First-principles data

| Formula | Space group | Functional | Real part of the relative permittivity at 633 nm | ε_2 at 633 nm |
|---|---|---|---|---|
| SrMg2Zn4 | I4/mmm | r2SCAN | -19 | 30 |
| Zr3IrCu2 | Cmmm, no. 65 | r2SCAN | -7.7 | 16 |
| La4IrPt2 | C2/m, no. 12 | r2SCAN | -1.0 | 16 |
| LaTiNbIr2 | I-4m2, no. 119 | r2SCAN | 1.9 | 25 |